a (111) superlattice of perovskite BaTiO3 and CaTiO3 (3 and 1 cation planes in turn, stress-free, space group P1, pseudocubic axes a ≤ b ≤ c, single domain at 0 K and fixed strain) was studied in DFT (LDA) (remark: the same calculation in r2SCAN+rVV10 missed its lab check; the cell is polar, so this may be a frozen ferroelectric's response), where its average static permittivity ⟨ε_s⟩ equals 141, its ε_⊥(ω = 0) normal to the layers equals 149, its static k-value in the a direction equals 230, its static ε_r along b equals 159 and its static dielectric tensor component ε_cc equals 33.6.
monoclinic (P21/c) ZrO2 with Se on 3.12% of the anion sites (stress-free, Zr32O62Se2 cell) was studied in DFT-HSE06, where its average low-frequency dielectric constant at constant strain equals 21.4, its smallest principal component of the clamped static dielectric tensor equals 17.7, its middle eigenvalue of the static dielectric tensor at fixed strain equals 21.7 and its highest principal static k value at fixed strain equals 24.8.
Within DFT-PBEsol, lanthanum and scandium co-doped monoclinic ZrO2 (P21/c) on 3.12% and 3.12% of cation sites respectively, with 1.56% of O sites vacant for charge compensation (cell and ions relaxed to zero stress, single Zr30LaScO63 SQS cell) is found to have an average low-frequency dielectric constant at constant strain of 21.0, a smallest principal component of the clamped static dielectric tensor of 17.6, a middle eigenvalue of the static dielectric tensor at fixed strain of 22.0 and a highest principal static k value at fixed strain of 23.4.
(Ga, V) co-doped monoclinic ZrO2 (P21/c) with 9.38% Ga and 9.38% V on the cation sites (cell and ions relaxed to zero stress, single Zr26Ga3V3O64 SQS cell) was studied in DFT-HSE06, where its average low-frequency dielectric constant at constant strain equals 21.8, its smallest principal component of the clamped static dielectric tensor equals 16.9, its middle eigenvalue of the static dielectric tensor at fixed strain equals 22.9 and its highest principal static k value at fixed strain equals 25.6.